Calculated properties

h-BN (P63/mmc), vacancy of B next to interstitial H, at the measured lattice, charge 0, spin 1, about C2v symmetry, nucleus: B with 3 N at 1.44 to 1.45 Å, 3.7 Å from the atom with the most spin, mean of 2 alike | DD-PBE0 on HSE06 geometries | ¹¹B Fermi contact term A_iso: 4.65 MHz | ¹¹B anisotropic hyperfine constant b (A∥ = a + 2b): 0.78 MHz | ¹¹B nuclear quadrupole coupling eQV_zz/h: 3.72 MHz | N↑ − N↓ in the atom's Voronoi cell: 0.008 electrons